Calculations on the neutral Heᵢ defect in W₃MoSe₂Te₆ (P3m1, No. 156) (36-atom cell, from the pure elements) with r²SCAN+rVV10 yield an energy of formation of 0.6 eV.

Calculations on the neutral La_Ga defect (site 1 of 3) in La₂Cu₃Ga₄Al (P4̄m2, No. 115) (30-atom cell, from the pure elements) with r2SCAN (remark: doubtful) yield an energy of formation of 1.9 eV.

Calculations on a neutral As-on-P antisite in Hf2AsP (P63/mmc) (32-atom cell, from the pure elements) with rVV10 (remark: doubtful: it includes the strain energy of another functional's geometry) yield an energy of formation of 1.1 eV.

With HSE06, we obtain for the neutral Te_Sb defect in SbTe₅ (P2/m, No. 10) (48-atom cell, Sb-rich) (remark: doubtful: it includes the strain energy of another functional's geometry) an energy of formation of 0.0 eV.

Calculations on a neutral N interstitial in Zr4TiC5 (R-3m) (30-atom cell, from the pure elements) with r2SCAN yield an energy of formation of 2.1 eV.

Calculations on the neutral Pd_La defect in La₂RuPd (Fm3̄m, No. 225) (32-atom cell, from the pure elements) with HSE06 (remark: doubtful: it includes the strain energy of another functional's geometry) yield an energy of formation of 1.7 eV.

Calculations on the neutral Irᵢ defect in Ir₃RhSi₄ (Pm, No. 6) (32-atom cell, from the pure elements) with LDA (remark: doubtful: it includes the strain energy of another functional's geometry) yield an energy of formation of 2.5 eV.

With PET-OMat-S (machine-learned potential), we obtain for the neutral V_Fe defect (next to 8 Fe) in Fe₁₁Ge₅ (Pm3̄m, No. 221) (32-atom cell, Ge-rich) an energy of formation of 1.4 eV.